HSE06 gives LuAu2GaS4 [I-4] (remark: without LO-TO splitting) a highest-frequency Γ mode without LO–TO splitting of 348 cm^-1.

MACE-MPA-0 (machine-learned potential) gives ordered Mg0.75Hg0.25O [Imm2] (remark: without LO-TO splitting) a highest-frequency Γ mode without LO–TO splitting of 548 cm^-1.

SevenNet-l3i5+D3(BJ) (machine-learned potential) gives LiSb3O4I2 [Amm2] (remark: without LO-TO splitting) a highest-frequency Γ mode without LO–TO splitting of 499 cm^-1.

vdW-DF-cx predicts that WOI4 [I4/m] (remark: without LO-TO splitting) has a highest-frequency Γ mode without LO–TO splitting of 561 cm^-1.

PBEsol predicts that CsKBi2O4 [C2] (remark: without LO-TO splitting) has a highest-frequency Γ mode without LO–TO splitting of 538 cm^-1.

PBEsol predicts that LiLuC2O6 [R-3] (uniaxially strained by +0.8% along [0001]) (remark: without LO-TO splitting) has a highest-frequency Γ mode without LO–TO splitting of 1432 cm^-1.

PBEsol predicts that ordered Zr2Se0.5S0.5 [P-6m2] (remark: without LO-TO splitting) has a highest-frequency Γ mode without LO–TO splitting of 323 cm^-1.

EAM (force field) predicts that NiPtCu8 [P4/m] (remark: without LO-TO splitting) has a highest-frequency Γ mode without LO–TO splitting of 287 cm^-1.

r2SCAN predicts that Al3PSb2 [P3m1] (constrained to the Ga3PSb2 lattice) (remark: without LO-TO splitting) has a highest-frequency Γ mode without LO–TO splitting of 440 cm^-1.

PBEsol gives Mn2SnS4 [Cmmm] (shear strain of +1.5% between the [010] and [100] directions) (remark: without LO-TO splitting) a highest-frequency Γ mode without LO–TO splitting of 303 cm^-1.

HSE06 gives γ′-TaCo3 ((001) biaxial strain, ε = +1.5%) (remark: without LO-TO splitting) a highest-frequency Γ mode without LO–TO splitting of 306 cm^-1.

PBEsol predicts that FePt [P4/mmm] (constrained to the TaPt lattice) (remark: without LO-TO splitting) has a highest-frequency Γ mode without LO–TO splitting of 129 cm^-1.

MACE-MPA-0 (machine-learned potential) predicts that PtCuAl6 [P4/mmm] (remark: without LO-TO splitting) has a highest-frequency Γ mode without LO–TO splitting of 315 cm^-1.

r2SCAN predicts that YMn2Pb2 [I4/mmm] (remark: not the ground state; without LO-TO splitting) has a highest-frequency Γ mode without LO–TO splitting of 184 cm^-1.

PBEsol predicts that MgCd4Se5 [R3m] (+2.4% biaxial strain in the (0001) plane) (remark: without LO-TO splitting) has a highest-frequency Γ mode without LO–TO splitting of 287 cm^-1.

HSE06 gives ordered Hf0.5Ti0.5O2 [I4_1md] (uniaxially strained by +3.6% along [001], zero transverse strain) (remark: without LO-TO splitting) a highest-frequency Γ mode without LO–TO splitting of 789 cm^-1.